{"compound": "cubic Rb2CdPuO6", "space_group": "Fm-3m, no. 225", "method": "r2SCAN", "total magnetic moment per atom [Bohr magnetons per atom]": 0.20}
{"compound": "Rb4Pa3UO12", "space_group": "Im-3m", "method": "r2SCAN", "total magnetic moment per atom [Bohr magnetons per atom]": 0.05}
{"compound": "monoclinic SrGeOsO6", "space_group": "C2, no. 5", "method": "r2SCAN", "total magnetic moment per atom [Bohr magnetons per atom]": 0.00}
{"compound": "monoclinic Cs2NiPuO6", "space_group": "C2/m, no. 12", "method": "r2SCAN+U", "total magnetic moment per atom [Bohr magnetons per atom]": 0.20}
{"compound": "tetragonal Mn2Rh9Zn", "space_group": "P4/mmm, no. 123", "method": "r2SCAN", "total magnetic moment per atom [Bohr magnetons per atom]": 0.00}
{"compound": "RbK2GdCr2O8", "space_group": "C2", "method": "r2SCAN+U", "total magnetic moment per atom [Bohr magnetons per atom]": 0.64}
{"compound": "BaLa2Mg", "space_group": "P4mm", "method": "r2SCAN", "total magnetic moment per atom [Bohr magnetons per atom]": 0.21}
{"compound": "cubic InCr5Se8", "space_group": "F-43m, no. 216", "method": "r2SCAN", "total magnetic moment per atom [Bohr magnetons per atom]": 1.21}